DFT results

- AuNaPd<sub>6</sub> in Fm-3m, no. 225: r2SCAN volume 15.5 Å³ per atom
- NaBiTiO4 in P21/c: r²SCANh calculated band gap 3.90 eV
- O<sub>17</sub>V<sub>7</sub>Zn in C2, no. 5: r²SCAN+U calculated band gap 0.51 eV
- MoS<sub>24</sub>Sc<sub>23</sub>Se<sub>24</sub> in P1, no. 1: r2SCAN energy of formation -1.64 eV per atom
- TlAl3V4O16 in R-3: r²SCAN+rVV10 shear modulus 25 GPa, Young's modulus 66 GPa
- ordered InGa0.5Al0.5O3 in P-1: r2SCAN energy of formation -2.26 eV per atom
- Ge<sub>4</sub>O<sub>13</sub>V<sub>2</sub> in C2, no. 5: r²SCAN+U volume 15.7 Å³ per atom
- CuHf<sub>4</sub>Mo<sub>4</sub>Re<sub>3</sub> in P3m1, no. 156: r2SCAN mean energy of a set of vacancies 3.19 eV